With detailed balance with unit sticking on optB88-vdW//rev-vdW-DF2, we obtain for Al(N(CH3)2)2(Me-amd) adsorbed on Al-terminated RuAl(100) (Me-amd: N,N'-dimethylacetamidinate) (remark: the same calculation in rev-vdW-DF2 missed its lab check on binding energies) a log10 of the desorption rate constant in s⁻¹ (200 °C) of -7.0, a log10 of the desorption rate constant in s⁻¹ (300 °C) of -1.6 and a log10 of the desorption rate constant in s⁻¹ (400 °C) of 2.2.
With r2SCAN with HSE06 band edges, we obtain for an As interstitial defect in Si<sub>2</sub>CN<sub>4</sub> (silicon carbodiimide nitride) (Aea2, orthorhombic) (under the most favourable growth conditions for the dopant, Δμ_As = 0 eV relative to the elemental phase) (remark: a lower state may be missing; not checked against measurements) a formation energy with Fermi level at valence band top (charge +1) of 1.52 eV, a formation energy with Fermi level at valence band top (charge 0) of 3.76 eV, a formation energy with Fermi level at valence band top (charge -1) of 6.71 eV, a formation energy with Fermi level at valence band top (charge -2) of 11.07 eV and a formation energy with Fermi level in mid gap of 3.76 eV.